Ti4GaSiC2 (space group P-6m2, hexagonal) by hybrid DFT (HSE06) => mean density of states in a window of roughly ±0.2 eV centred on EF 0.275 states/eV per atom
MgCu3B (space group Pm-3m) by vdW-DF3-opt1 => mean density of states in a window of roughly ±0.2 eV centred on EF 0.318 states/eV per atom
Sc3Ag2Zn (space group P4/mmm, tetragonal) by DFT (LDA) => mean density of states in a window of roughly ±0.2 eV centred on EF 0.854 states/eV per atom
HfCuCd (space group P4/nmm, tetragonal) by DFT (PBEsol) => mean density of states in a window of roughly ±0.2 eV centred on EF 0.787 states/eV per atom, C11 131.4 GPa, C12 99.42 GPa, C13 87.50 GPa, C33 193.3 GPa, C44 -8.06 GPa